DFT results

Calculations on interstitial Ar at the Frank partial of interstitial type in Si (Fd-3m) (Burgers vector 1/3⟨111⟩, line along ⟨110⟩, fault plane (111), core structure: 5/7 ring, with every atom fourfold, one defect per 15.4 Å of line) with HSE06 on r²SCAN geometries (remark: the same calculation in r2SCAN missed its lab check) yield a segregation energy to the dislocation with EF at VBM + 0.19 eV, sign chosen so that positive means attraction of 2.82 eV and a segregation energy to the dislocation with EF at VBM + 0.8 eV, sign chosen so that positive means attraction of 3.00 eV.
With HSE06 on r²SCAN geometries, we obtain for C_Si at a 90° Si-core Shockley partial on the (0001) basal plane of hexagonal silicon carbide (P6₃mc) (4H polytype, Burgers vector 1/3⟨1-100⟩, line along ⟨11-20⟩, glide plane (0001), core structure: glide set, with the single-period reconstruction, one defect per 12.3 Å of line) (remark: the same calculation in r2SCAN missed its lab check in Si) a segregation energy to the dislocation for charge state 0, sign chosen so that positive means attraction of 1.13 eV.
Calculations on Au_Ga substitutional defect at a 90° Shockley partial with As core in cubic gallium arsenide (F4̄3m) (Burgers vector 1/6⟨112⟩, line along ⟨110⟩, glide plane (111), core structure: glide set, with the double-period reconstruction, one defect per 16.0 Å of line) with r2SCAN (remark: this method missed its lab check in Si; includes the potential of a charged line, which depends on the cell) yield a segregation energy to the dislocation with EF at VBM + 0.2 eV, sign chosen so that positive means attraction of 1.13 eV and a segregation energy to the dislocation with EF at VBM + 0.82 eV, sign chosen so that positive means attraction of 1.28 eV.
Calculations on interstitial nickel at an undissociated basal-plane screw dislocation in hexagonal gallium nitride (P6₃mc) (Burgers vector 1/3⟨11-20⟩, line along ⟨11-20⟩, core structure: shuffle set, in the middle of a six-membered ring, one defect per 12.7 Å of line) with r2SCAN (remark: this method missed its lab check in Si) yield a segregation energy to the dislocation for charge state +1, sign chosen so that positive means attraction of 2.31 eV, a segregation energy to the dislocation for charge state +2, sign chosen so that positive means attraction of 2.06 eV and a segregation energy to the dislocation for charge state 0, sign chosen so that positive means attraction of 2.48 eV.
Calculations on interstitial O at the threading screw (c-type) dislocation in AlN (P63mc) (Burgers vector [0001], line along [0001], lowest core structure found, one defect per 10.0 Å of line) with r2SCAN (remark: this method missed its lab check in Si) yield a segregation energy to the dislocation for charge state 0, sign chosen so that positive means attraction of 6.24 eV, a segregation energy to the dislocation for charge state +2, sign chosen so that positive means attraction of 6.62 eV, a segregation energy to the dislocation for charge state +1, sign chosen so that positive means attraction of 6.71 eV, a segregation energy to the dislocation for charge state -1, sign chosen so that positive means attraction of 6.36 eV and a segregation energy to the dislocation for charge state -2, sign chosen so that positive means attraction of 5.86 eV.
With dielectric-dependent r²SCAN hybrid on r²SCAN geometries, we obtain for Mn on In's site at the P core of the 30° Shockley partial in InP (F-43m) (Burgers vector 1/6⟨112⟩, line along ⟨110⟩, glide plane (111), core structure: glide set, with its core atoms paired along the line, one defect per 16.7 Å of line) (remark: the same calculation in r2SCAN missed its lab check in Si; includes the potential of a charged line, which depends on the cell) a segregation energy to the dislocation for charge state -1, sign chosen so that positive means attraction of 0.36 eV.
Calculations on He_i at the pure edge dislocation, b = (1/2)⟨111⟩, in cubic tantalum (Im3̄m) (1/2⟨111⟩(110) slip system, dislocation line along ⟨112⟩, one defect every 8.0 Å along the dislocation) with PBEsol (remark: the same calculation in r2SCAN missed its lab check) yield a defect–dislocation interaction energy, with attraction counted as positive of 0.65 eV.
With RPBE on PBEsol geometries, we obtain for Pt-site Al impurity at the 60° dislocation (b = 1/2⟨110⟩) in cubic platinum (Fm3̄m) (1/2⟨110⟩(111) slip system, dislocation line along ⟨110⟩, one defect every 8.3 Å along the dislocation) (remark: the same calculation in r2SCAN missed its lab check in other metals; only the best place tried, as it's hardly bound or is repelled) a defect–dislocation interaction energy, with attraction counted as positive of 0.02 eV.
Calculations on Si on Ga's site at the Ga core of the 90° Shockley partial in GaSb (F-43m) (Burgers vector 1/6⟨112⟩, line along ⟨110⟩, glide plane (111), core structure: glide set, with the double-period reconstruction, one defect per 17.3 Å of line) with r2SCAN (remark: this method missed its lab check in Si; includes the potential of a charged line, which depends on the cell) yield a segregation energy to the dislocation with EF at VBM + 0.07 eV, sign chosen so that positive means attraction of 0.55 eV and a segregation energy to the dislocation with EF at VBM + 0.37 eV, sign chosen so that positive means attraction of 0.55 eV.
With HSE06 on r²SCAN geometries, we obtain for Ge_P substitutional defect at a 30° Shockley partial with B core in cubic boron phosphide (F4̄3m) (Burgers vector 1/6⟨112⟩, line along ⟨110⟩, glide plane (111), core structure: glide set, with its core atoms paired along the line, one defect per 12.8 Å of line) (remark: the same calculation in r2SCAN missed its lab check in Si; includes the potential of a charged line, which depends on the cell) a segregation energy to the dislocation for charge state -1, sign chosen so that positive means attraction of 0.16 eV.
With r2SCAN, we obtain for Hg on Zn's site at the threading mixed (a+c) dislocation in ZnO (P63mc) (Burgers vector 1/3⟨11-23⟩, line along [0001], glide plane (1-100), lowest core structure found, one defect per 10.4 Å of line) (remark: this method missed its lab check in Si; may not be converged with the cell's size) a segregation energy to the dislocation with EF at VBM + 0.11 eV, sign chosen so that positive means attraction of 0.82 eV and a segregation energy to the dislocation with EF at VBM + 1.19 eV, sign chosen so that positive means attraction of 0.82 eV.
Calculations on undissociated screw dislocation with interstitial Li at its core, in cubic germanium (Fd3̄m) (Burgers vector 1/2⟨110⟩, line along ⟨110⟩, core structure: glide set, reconstructed with a double period, one defect per 16.1 Å of line) with r2SCAN (remark: this method missed its lab check in Si; the clean core has a lower form, which was corrected for) yield a segregation energy to the dislocation with EF at VBM + 0.05 eV, sign chosen so that positive means attraction of 0.43 eV and a segregation energy to the dislocation with EF at VBM + 0.15 eV, sign chosen so that positive means attraction of 0.43 eV.
Calculations on Cd_Al substitutional defect at a 30° Shockley partial with P core in cubic aluminum phosphide (F4̄3m) (Burgers vector 1/6⟨112⟩, line along ⟨110⟩, glide plane (111), core structure: glide set, with its core atoms paired along the line, one defect per 15.5 Å of line) with HSE06 on r²SCAN geometries (remark: the same calculation in r2SCAN missed its lab check in Si; includes the potential of a charged line, which depends on the cell) yield a segregation energy to the dislocation with EF at VBM + 1.08 eV, sign chosen so that positive means attraction of 0.64 eV and a segregation energy to the dislocation with EF at VBM + 1.72 eV, sign chosen so that positive means attraction of 0.64 eV.
With r2SCAN, we obtain for Be on Al's site at the As core of the perfect 60° dislocation in cubic aluminum arsenide (F4̄3m) (Burgers vector 1/2⟨110⟩, line along ⟨110⟩, glide plane (111), core structure: glide set, with a 5/7 ring and a single period, one defect per 16.1 Å of line) (remark: this method missed its lab check in Si; includes the potential of a charged line, which depends on the cell) a segregation energy from the bulk (charge state -1) to the dislocation core (charge state +1), Fermi level at mid-gap, sign chosen so that positive means attraction of 0.07 eV and a segregation energy to the dislocation for charge state -1, sign chosen so that positive means attraction of 0.04 eV.
With dielectric-dependent r²SCAN hybrid on r²SCAN geometries, we obtain for undissociated screw dislocation with interstitial Na at its core, in cubic zinc telluride (F4̄3m) (Burgers vector 1/2⟨110⟩, line along ⟨110⟩, lowest-energy core found, one defect per 17.3 Å of dislocation line) (remark: the same calculation in r2SCAN missed its lab check in Si; the core shifts or is rebuilt, so it depends on the defects' spacing) a segregation energy to the dislocation for charge state +1, sign chosen so that positive means attraction of 0.63 eV.